1. Co2In3 (P-3m1, no. 164): PBEsol electronic density of states near the Fermi level (within about 0.4 eV) 1.005 states/eV per atom, spin polarisation in the vicinity of the Fermi level -25.30 %, highest spin moment of any atom 0.356 μB
2. Cs2LaAgI6, (10-10)-oriented film, about 7 Å thick: r2SCAN ionization potential (IP) 5.35 eV
3. La8AgCu2 (C2/m, no. 12), (110) surface, 14.8 Å film: HSE06 theoretical VBM–CBM gap 0.00 eV
4. In3AlN3As (P3m1, no. 156): PBEsol electronic density of states near the Fermi level (within about 0.4 eV) 0.076 states/eV per atom
5. LiLa2FeO6 (R-3), In substituting for Fe, 1 in 4: r2SCAN (remark: not the ground state) total magnetization of the cell 7 μB, highest spin moment of any atom 2.477 μB
6. LaAg2Zn, (11-20) film, about 11 Å thick (on the ordered crystal's own axes): BEEF-vdW work function φ 3.82 eV
7. Au2Ga5, (001)-oriented film, about 10 Å thick (on the ordered crystal's own axes), with Hg for the outermost Au: LDA work function φ 4.30 eV
8. Hf3TiN (Pm-3m, no. 221): r2SCAN Poisson's ratio (Hill) 0.254, longitudinal wave speed cL in a polycrystal 4.961 km s⁻¹, aggregate shear-wave velocity VS 2.850 km s⁻¹, Debye characteristic temperature from elastic data 363.0 K
9. MgZn2O3 (P-3m1, no. 164), (10-10) surface, 7.8 Å film: r2SCAN+D3(BJ) conduction band minimum below the vacuum level 4.95 eV
10. alpha-quartz GeO2, iron incorporated on the germanium sublattice (Fe_Ge), 1 in 9: SCAN total magnetization of the cell 4 μB, highest spin moment of any atom 3.216 μB
11. BaSr2Mg (P4mm, no. 99): r2SCAN electronic density of states near the Fermi level (within about 0.4 eV) 1.130 states/eV per atom
12. wurtzite InN, niobium incorporated on the indium sublattice (Nb_In), 1 in 18: HSE06 (remark: doubtful: it includes the strain energy of another functional's geometry) substitution energy E_sub -1.20 eV